When N_Si at the Ti5Si3(10-11)/Si(001) interface (1.69 x 10^14 cm^-2) is calculated with DFT (r2SCAN) (remark: another sort of site lies lower; the contact is strongly strained; an idealized interface; this method failed its lab check), the energy relative to the main interface site (as an interstitial, in the interior of Si) is 4.49 eV, the energy relative to the main interface site (in place of Si, in the interior of Si) is 4.53 eV, the energy relative to the main interface site (in place of Si, in the seventh atomic layer of Si) is 4.46 eV, the energy relative to the main interface site (in place of Si, in the third atomic layer of Si) is 3.20 eV, the energy relative to the main interface site (in place of Si, in the first atomic layer of Si) is 2.26 eV and the energy relative to the main interface site (in place of Si, in the third atomic layer of Ti5Si3) is 2.23 eV. When MoN(11-20) (P63mc) on MgB9N(0001) (R-3m) is calculated with r2SCAN+rVV10 with HSE06 band edges (remark: this method failed a lab check: a barrier's change between two metals on one substrate), the electron barrier is 1.38 eV and the hole barrier is 0.98 eV. We ran r2SCAN+rVV10 on I4/mmm TaNi2(001) on Fddd TiSi2(111) and found that its work of separation is 4.19 J/m², its shortest distance across is 2.16 Å and its contact potential is 0.63 eV. When BaTiF6(01-12) (R-3m) with a RbLuS2(10-14) (R-3m) overlayer is calculated with r2SCAN+rVV10 with HSE06 band edges, the valence offset (film less substrate) is 4.99 eV and the conduction offset (film less substrate) is 1.58 eV. When TiCo2Ga on top of β-Ga2O3(001) is calculated with DFT (r2SCAN), the interface energy is 0.63 J/m². When P4/mmm SrNb4O6(001) on P-43n Ag3PO4(100) is calculated with r2SCAN+rVV10 (remark: this method failed a lab check: work of separation), the work of separation is 2.34 J/m². We ran r2SCAN+rVV10 on the Na2O(110) (Fm-3m)/MgGeN2(010) (Pna21) interface and found that its work of separation is 1.34 J/m², its shortest distance across is 1.81 Å and its interface dipole is -2.40 eV. When F-43m GaAs(111)B on P-3m1 La2O3(0001) is calculated with r2SCAN+rVV10, the work of separation is 0.94 J/m², the shortest distance across is 1.82 Å and the interface dipole is 1.00 eV. When Yb on CdSe(0001) is calculated with r2SCAN with HSE06 band edges (remark: this method failed a lab check: a barrier's change between two contacts on one III–V crystal; this method failed a lab check: a barrier's change between two nitrides or other such compounds on Si or Ge), the electron barrier is -0.29 eV and the hole barrier is 1.70 eV. When the junction between SiGe (21.875% Ge) and Si on Si(001) is calculated with HSE06 + spin-orbit coupling, the electron barrier from the first layer into the second is -0.064 eV, the hole barrier from the first layer into the second is 0.231 eV, the calculated first layer's gap is 0.956 eV and the calculated second layer's gap is 1.123 eV. We ran r2SCAN+rVV10 on P-4m2 InGaAs2(001) [zincblende (100)] on P63/mmc CuScO2(11-20) and found that its work of separation is 1.06 J/m², its shortest distance across is 1.96 Å and its interface dipole is 1.67 eV. We ran r2SCAN+rVV10 on the Sr3V2O8(01-12) (R-3m)/SiC(110) (F-43m) interface and found that its work of separation is 1.57 J/m², its shortest distance across is 1.68 Å and its interface dipole is -2.89 eV. We ran r2SCAN+rVV10 with HSE06 band edges on InGaSb2(001) (P-4m2) [zincblende (100)] with a Lu2SiO5(10-1) (C2/c) overlayer and found that its valence offset (film less substrate) is -4.40 eV and its conduction offset (film less substrate) is 2.01 eV. We ran r2SCAN+rVV10 with HSE06 band edges on KI(110) (Fm-3m) with a LaSb5O12(10-14) (R-3m) overlayer and found that its valence offset (film less substrate) is -0.97 eV and its conduction offset (film less substrate) is -0.97 eV. We ran dielectric-dependent PBE0 on the Ca0.7Al0.3O1.15/4H-SiC interface (remark: a learned potential made the glass) and found that its calculated insulator gap is 5.695 eV. We ran r2SCAN+rVV10 on C2/m Ni3Sn4(20-1) on Pnma YCuS2(001) and found that its shortest distance across is 2.30 Å and its interface dipole is -0.17 eV. We ran r2SCAN+rVV10 with HSE06 band edges on I4/mmm Ca2ZnN2(001) on Fm-3m HfO2(111) and found that its valence offset (film less substrate) is 3.62 eV and its conduction offset (film less substrate) is -0.22 eV. We ran r2SCAN with HSE06 band edges on PtW on amorphous HfO2 (remark: a learned potential made the glass; doubtful) and found that its hole barrier is 3.526 eV. When the Al(001)–MgSiN2(100) interface is calculated with r2SCAN+rVV10 (remark: this method failed its lab check), the work of separation is 1.84 J/m², the work of adhesion (at most twice the metal's surface energy) is 1.84 J/m² and the contact angle is 58 degrees. When the Sc2Se3(001) (Fddd)/YF3(010) (Pnma) interface is calculated with r2SCAN+rVV10, the work of separation is 0.61 J/m², the shortest distance across is 2.03 Å and the interface dipole is 0.70 eV. We ran r2SCAN+rVV10 on the Nb(110)–MoO3(100) interface (remark: this method failed its lab check) and found that its work of separation is 3.42 J/m², its work of adhesion (at most twice the metal's surface energy) is 3.42 J/m² and its contact angle is 68 degrees. We ran r2SCAN+rVV10 on the AlInP2(112) (P-4m2) [zincblende (110)]/AlInAs2(100) (P-4m2) [zincblende (110)] interface, lattice match 4 and found that its work of separation is 1.89 J/m², its shortest distance across is 2.39 Å and its interface dipole is -0.05 eV. When ZrMo2(100) (Fd-3m) on ZnO(11-20) (P63mc) is calculated with r2SCAN+rVV10 with HSE06 band edges (remark: this method failed a lab check: a barrier's change between two metals on one substrate), the electron barrier is -0.02 eV and the hole barrier is 2.54 eV. When the TiAl(101)–Ti-ended Ti2SC(0001) interface is calculated with r2SCAN+rVV10, the work of separation is 3.92 J/m², the work of adhesion (at most twice the metal's surface energy) is 3.92 J/m², the contact angle is 24 degrees and the spacing is 2.44 Å. We ran r2SCAN+rVV10 with HSE06 band edges on P4/nmm PbClF(001) on Fm-3m MgO(100) and found that its valence offset (film less substrate) is -1.85 eV. We ran r2SCAN+rVV10 on the Au(111)–Al2SiO5(101) interface (remark: this method failed a lab check: a work of adhesion's change between two substrates) and found that its work of separation is 0.48 J/m², its work of adhesion (at most twice the metal's surface energy) is 0.48 J/m² and its contact angle is 127 degrees. We ran dielectric-dependent PBE0 on the La0.7Sr0.3O1.35/GaN interface (remark: a learned potential made the glass) and found that its calculated insulator gap is 4.760 eV. When WC on top of c-BN(110) is calculated with r2SCAN with HSE06 band edges (remark: this method failed its lab check), the electron barrier is 3.15 eV and the hole barrier is 2.63 eV. When the ScO1.29N0.14/InAlAs2 interface is calculated with dielectric-dependent PBE0 (remark: a learned potential made the glass; this method failed its lab check), the calculated insulator gap is 5.055 eV. We ran r2SCAN with HSE06 band edges on IrSn2 on 4H-SiC(0001) (remark: this method failed its lab check) and found that its electron barrier is 1.50 eV and its hole barrier is 1.64 eV. When P substituting for Ge or Si at the PtSi(110)/Si0.5Ge0.5(111) interface (1.25 x 10^14 cm^-2) is calculated with hybrid DFT (HSE06) (remark: the Fermi level reaches a band edge; a lone dopant may differ; an idealized interface; the same calculation in r2SCAN failed its lab check), the shift of the electron barrier (doped less clean) is -0.07 eV. We ran r2SCAN+rVV10 on the NbPd3(001) (I4/mmm)/GaP(100) (F-43m) interface and found that its shortest distance across is 2.39 Å and its interface dipole is -1.26 eV.